Formula, Space group, System, Functional, Remark, E_f [eV]
SrAu10Zn2, P-1, "neutral Zn interstitial, 26-atom cell, from the pure elements", hybrid DFT (HSE06), doubtful: it includes the strain energy of another functional's geometry, 0.89
monoclinic Y₂Zn₅Si, No. 11, "neutral Zn vacancy (5-fold site), 32-atom cell, chemical potentials of the pure elements", N12, doubtful: it includes the strain energy of another functional's geometry, 1.65
orthorhombic In₂Al₂NP₃, No. 25, "neutral N on the P site (site 1 of 2), 32-atom cell, chemical potentials of the pure elements", DFT (r2SCAN), -, 0.17
rhombohedral Lu₂ScAlO₆, No. 146, "neutral O self-interstitial, 40-atom cell, chemical potentials of the pure elements", DFT (PBEsol), -, 0.50
orthorhombic Mg₂FeO₄, No. 70, "neutral Mg vacancy, 28-atom cell, chemical potentials of the pure elements", hybrid DFT (HSE06), doubtful: it includes the strain energy of another functional's geometry, 7.11
rhombohedral ordered Ga₀.₂Al₀.₈P₀.₄As₀.₆, No. 160, "neutral As on the Ga site, 70-atom cell, chemical potentials of the pure elements", hybrid DFT (HSE06), doubtful: it includes the strain energy of another functional's geometry, 2.63
hexagonal HfCu₂Al, No. 194, "neutral Cu vacancy, 32-atom cell, chemical potentials of the pure elements", DFT (r2SCAN), -, 1.40
tetragonal CsNaHgTe₂, No. 119, "neutral Na on the Hg site, 45-atom cell, chemical potentials of the pure elements", DFT (r2SCAN), -, -0.48
hexagonal Sc₆ZnBi₂, No. 189, "neutral H at an interstitial site, 27-atom cell, chemical potentials of the pure elements", DFT (LDA), doubtful: it includes the strain energy of another functional's geometry, -1.36
tetragonal Ba₂CdH₆, No. 139, "neutral H vacancy (2-fold site), 36-atom cell, chemical potentials of the pure elements", PBEsol+D3(BJ), doubtful: it includes the strain energy of another functional's geometry, 0.93
monoclinic SrPt₃P, No. 12, "neutral Pt self-interstitial, 30-atom cell, chemical potentials of the pure elements", PET-OMat-S (machine-learned potential), -, 1.42
trigonal Zr₂S₃, No. 163, "neutral Zr vacancy (site 3 of 3), 40-atom host supercell, Zr-rich regime", MACE-MPA-0 (machine-learned potential), -, 2.85